First-principles data

According to r2SCAN, vanadium incorporated on the Zn sublattice in cubic MgZn3Se4 (P-43m) (alloy with an ordered atomic arrangement) has a distance from the V atom to its nearest neighbour, Se (charge +1) of 2.46 Å, a displacement of the V atom from the lattice site (charge +1) of 0.01 Å, a distance from the V atom to its nearest neighbour, Se (charge 0) of 2.54 Å and a displacement of the V atom from the lattice site (charge 0) of 0.14 Å.